Computed values

the second transition state in the aqueous cleavage of the Ge-Si bond of GeH(GeH3)2-SiH3 (a cluster model of SiGe) by OH⁻, 3 further explicit waters, etchant at 1 mol/L, direct path with no adduct; at this point: H transfer; B3LYP-D4/C-PCM; germanium–silicon separation along the bond to the leaving group 4.125 angstrom; absolute value of the imaginary frequency 1218 cm^-1
Sc- and Nb-codoped o-HfO2 (Pca2₁), Sc at 6.25% and Nb at 6.25% of the cation sublattice, zero external stress, one Hf28Sc2Nb2O64 SQS supercell, one domain, index 1 for the long axis and 3 for the polar axis, pointing along P relative to fluorite; PBEsol (remark: not checked against measurements); elastic modulus C44 88 GPa; elastic modulus C55 89 GPa; elastic modulus C66 130 GPa
decomposition of adsorbed CH3C(CH)CH to adsorbed CH3C(C)CH and adsorbed H on the nitrogen-terminated (10-11) face of ε-TaN; harmonic transition-state theory on r2SCAN+rVV10//rev-vdW-DF2 (remark: the same calculation in rev-vdW-DF2 missed its lab check on barriers; the barrier may be far too high, as the path may not begin at the reactant's lowest pose); log10 of the rate constant of the forward reaction in s⁻¹ at 200 °C 2.0; log10 of the rate constant of the forward reaction in s⁻¹ at 300 °C 3.9; log10 of the rate constant of the forward reaction in s⁻¹ at 400 °C 5.2; log10 of the reverse reaction rate per site in s⁻¹ at unit coverages and 300 °C 3.0
AlH(CH3)2Br* → Al(CH3)2Br* + H* on the Al-terminated Al3Ti(110) surface; RPBE//rev-vdW-DF2 (remark: this method puts whole depositions too far uphill; an adsorbate has partly split); reaction energy with each species adsorbed separately 0.08 eV
Zn + Lu system (two neutral atoms in free space), unrestricted formalism, lowest electronic state obtained; scalar-relativistic CCSD(T) (remark: less sure, as one determinant describes the pair poorly; unlike r2SCAN's); 2M_S at R = 2 Å 1
non-crystalline SiO2, one CH4 molecule, lowest-energy site in one cell, centered 3.38 Å from the nearest atom of the pristine glass, shortest contact H–O 2.82 Å; r2SCAN+rVV10 (remark: not checked against measurements; a learned potential made the glass); energy of solution from the gas phase (negative if energetically favourable) -0.30 eV; ZPE term in the dissolution energy 0.03 eV
amorphous In-Ga-O with In:Ga = 1:2, O atom (bonded to 2 In and 1 Ga; 2.70 Å from the defect) at an O vacancy holding two H (charge +2; as one H on metal and a hydroxyl; the missing O was bonded to 1 In and 2 Ga; nearest metals Ga at 1.8 Å, In at 2.1 Å, Ga at 2.2 Å, In at 3.3 Å and Ga at 3.6 Å); LAK on r2SCAN geometries (remark: such values missed their lab check; a learned potential made the glass; the structure isn't a minimum in HSE06); C_Q(¹⁷O) 4.52 MHz
free-standing (001) slab of polar orthorhombic (Pca21) Hf0.5Zr0.5O2 with 12 cation layers, polar c axis, layer-by-layer Hf/Zr ordering, OH⁻ and H⁺ adsorbed on the positive and negative faces respectively, each at 1 per 26 Å²; LDA on r2SCAN+rVV10 geometries (remark: not checked against measurements; sensitive to the arrangement of H); electron potential energy in vacuum outside the positive polar surface minus that outside the negative one 0.54 eV
loss of one H atom from adsorbed Ti(NH3)F to the N/Ti-terminated TiN(100) surface, leaving Ti(NH2)F* and H*; harmonic transition-state theory on rev-vdW-DF2 (remark: this method missed its lab check on barriers); log10 of the rate constant of the forward reaction in s⁻¹ at 200 °C 8.8; log10 of the rate constant of the forward reaction in s⁻¹ at 300 °C 9.4; log10 of the rate constant of the forward reaction in s⁻¹ at 400 °C 9.8; log10 of the reverse reaction rate per site in s⁻¹ at unit coverages and 300 °C 1.9
the gas-phase reaction V(NtBu)I3 → V(NtBu)I2 + I; ωB97M(2)//PBE0-D3(BJ) (remark: far from the other functionals); bond dissociation enthalpy at 298 K 275.2 kJ/mol
4H-SiC (space group P63mc), silver interstitial, minimum-energy geometry along the jump path; PBEsol (remark: a rival form or path lies close; not checked against measurements); min eig(Pij), elastic dipole tensor, q = +1, EF − E_VBM = 0 (positive for expansion) 20.7 eV; intermediate principal value of the force dipole tensor (elastic dipole, positive for dilation of the crystal) in the +1 charge state, EF at the valence band top 28.2 eV; elastic dipole tensor, max. principal value (q = +1, EF at VBM, > 0 for expansion) 28.2 eV
substitutional defect Si_Mo in an unsupported 2H-MoTe2 sheet one monolayer thick; dielectric-dependent range-separated hybrid r2SCAN (remark: a charge is only barely stable); stable charge state, max. 1 e; most negative stable charge state -2 e
the gas-phase dissociative ionization e⁻ + ZrCpCl3 → ZrCl3 + Cp⁺ + 2 e⁻; B2GP-PLYP-D3(BJ)//ωB97X-D3(BJ) (remark: not checked against measurements); thermochemical onset at 0 K 12.62 eV
amorphous InGaZnO_x (In/Ga/Zn molar ratio 4/1/1), In atom (bonded to 6 O at 2.07 to 2.50 Å), quenched structure 2, no defects; r2SCAN with semicore states (remark: such values missed their lab check, which had only other elements; a learned potential made the glass); ¹¹⁵In nuclear quadrupole coupling constant (C_Q) 196 MHz
Ir on Hf's site in amorphous Hf41Si11N48, mean over sites; RPBE on r2SCAN geometries (remark: not checked against measurements; a learned potential made the glass; some hops don't start from their lowest state; sites were chosen for an easy hop of the host's atom); energy barrier for hopping into an adjacent Hf vacancy 0.99 eV
amorphous InGaZnO_x (In/Ga/Zn molar ratio 2/1/1), O atom (bonded to 1 In, 1 Ga and 1 Zn; 3.12 Å from the defect) at an O vacancy (charge +2; the missing O was bonded to 1 In and 2 Ga; nearest metals In at 2.1 Å, Ga at 2.6 Å, Ga at 2.7 Å, Zn at 3.2 Å and In at 3.3 Å); r2SCAN (remark: not checked against measurements; a learned potential made the glass; without the cell's charged background, about 0.2 eV higher per unit of positive charge; with the core hole its sign may differ); initial-state O 1s binding energy relative to the average for oxygen in the defect-free film -0.15 eV; O 1s binding energy shift in the initial-state approximation, relative to the same atom without the defect -0.28 eV
B2 PdIn; r2SCAN (remark: not checked against measurements); total Fermi surface area, summed over both spins 33.8 Å⁻²; mean Fermi velocity vF 11.9 ×10⁵ m/s; density of states at the Fermi level 0.307 states/(eV atom)
orthorhombic antipolar ZrO2 (space group No. 61, Pbca) containing titanium on 25% of its cation sites, fully relaxed Zr24Ti8O64 supercell, one special quasi-random structure; r2SCAN+rVV10 (remark: not checked against measurements); energy relative to the polar orthorhombic Pca2_1 phase -2.1 meV per formula unit
gallium arsenide GaAs, chlorine-for-arsenic substitution, charge 0, atom: As with 4 Ga at 2.46 to 2.79 Å, 3.8 Å from the defect; r2SCAN; net Bader charge on As in the ground state -0.63 e; Bader charge difference Δq of As (defective minus pristine crystal) 0.04 e
gas-phase dissociative electron attachment e⁻ + SnCl3(OSiMe3) → SnCl2(OSiMe3)⁻ + Cl; ωB97M-V//ωB97X-D3(BJ) (remark: not checked against measurements); thermochemical onset at 0 K -0.32 eV
gas-phase dissociative ionization e⁻ + GeMeEt → GeMe⁺ + C2H5 + 2 e⁻; PBE0-D3(BJ)//ωB97X-D3(BJ) (remark: not checked against measurements); thermochemical onset at 0 K 9.49 eV
the gas-phase dissociation MgH⁺ → Mg + H⁺; ωB97M-V//ωB97X-D3(BJ) (remark: not checked against measurements); energy of dissociation at 0 K 7.75 eV
O-site vacancy at the (110)-plane 180° domain wall in Pca2₁ orthorhombic Hf0.5Zr0.5O2, with the tetragonal pattern reversed and the polar layers in register, cations ordered in planes that alternate along c, charge +2, defect at (0.25, 0.75, 0.25) of the non-polar parent's cell, 3-fold O site, one defect per 74 Å² of wall; r2SCAN on r2SCAN+rVV10 geometries (remark: not checked against measurements; uncorrected for its images' field, which can attract the wall); domain-wall binding energy of the defect (positive = bound) 0.851 eV; magnitude of the defect energy difference between the two domains 0.000 eV
reaction Ru(EtCp)(dmpd)* → Ru(CH3C(CH)CHC(CH2)CH3)(EtCp)* + H* on Ru(0001) precovered with 1.3 (EtCp) per nm², 1.59 nm² cell, dmpd: 2,4-dimethylpentadienyl; harmonic transition-state theory on r2SCAN+rVV10//rev-vdW-DF2 (remark: the same calculation in rev-vdW-DF2 missed its lab check on clean surfaces' barriers; the barrier may be too high, as the path starts above the reactants' lowest state; may be too fast, as any rise to the separated fragments isn't counted); log10 of the rate constant of the forward reaction in s⁻¹ at 200 °C 7.5; log10 of the rate constant of the forward reaction in s⁻¹ at 300 °C 8.3; log10 of the rate constant of the forward reaction in s⁻¹ at 400 °C 8.9